Computed values

| compound | symmetry | functional | result |
|---|---|---|---|
| RhGeSe4 | C2/m, monoclinic | r2SCAN+rVV10 | avg. Bader vol. (Rh) 15.3 Å3; avg. Bader vol. (Ge) 13.6 Å3; avg. Bader vol. (Se) 23.6 Å3 |
| Sc3Ag4Ge2Si2 | Immm, orthorhombic | r²SCAN | calculated E_g 0.0 eV |
| FeIr3 | P4/mmm, tetragonal | r²SCAN | reflectance (λ = 450 nm) 69 %; reflectance (λ = 550 nm) 70 %; reflectance (λ = 633 nm) 72 %; reflectance (λ = 650 nm) 72 % |
| Ag3Ti3S8 | R-3m, rhombohedral | r²SCAN | unscreened plasma frequency 1.75 eV; root-mean-square Fermi velocity 2.70 ×10⁵ m/s; bulk resistivity × electron mean free path 46.3 ×10⁻¹⁶ Ω m²; lowest free-carrier plasma energy 1.48 eV; maximum Drude plasma frequency 2.18 eV; best-axis ρλ 32.2 ×10⁻¹⁶ Ω m² |
| C2H4O2N2 | P2_1/c, monoclinic | r2SCAN+rVV10 shifted to the HSE06 gap | index of refraction at 589 nm along a principal axis tilted 18° from a 1.48; refractive index n_b at 589 nm 1.71; 589 nm refractive index for polarization 38° off the c-axis 1.97 |
| Ir(SH)Se | P3m1, trigonal | r2SCAN+rVV10 | m_e* in the ab plane 0.49 m_0; electron mass parallel to the c-axis 0.72 m_0 |
| NaPb2InCl6 | R3, rhombohedral | r2SCAN+rVV10 | atomic volume 29 Å^3/atom |
| BaZn3Al3 | P21/m | r²SCAN | unscreened plasma frequency 3.67 eV; root-mean-square Fermi velocity 5.81 ×10⁵ m/s; bulk resistivity × electron mean free path 24.2 ×10⁻¹⁶ Ω m²; lowest free-carrier plasma energy 2.92 eV; maximum Drude plasma frequency 4.24 eV; best-axis ρλ 18.2 ×10⁻¹⁶ Ω m² |
| RaCo2CmO5 | P4/mmm | r2SCAN+U | magnitude of the spin contribution to the cobalt magnetic moment in the presence of SOC 2.34 μB; absolute local spin moment on curium including SOC 6.16 μB |
| Li3HoEr2Te6 | C2/m | r2SCAN+rVV10 | E(VB) − E(VB−1) 0.00 eV |
| Cu2MnSnTe2Se2 | C2, monoclinic | r2SCAN+rVV10 | effective mass m_n* for electrons 16° away from the a axis 0.088 m_0; effective electron mass in the b direction 0.15 m_0; m_e* at 16° from the ab-plane normal 0.19 m_0 |
| La3AgAu3 | Imm2, orthorhombic | r²SCAN | L* 78; a* value 4; CIE 1976 b* coordinate 8; CIELAB chroma C* 8 |